sodium arsenide (Na3As) (P63/mmc, hexagonal)
functional: PET-OMAD-S (machine-learned potential)
B_0: 23 GPa
experiment: bulk modulus 24.5 GPa (α)

Na3Cl2I (P-3m1, trigonal)
functional: DFT-LDA
B_0: 27 GPa

TaW3N4 (Amm2)
functional: PET-OMAD-S (machine-learned potential)
B_0: 352 GPa

PtInAl (F-43m, cubic)
functional: DFT (PBEsol)
B_0: 124 GPa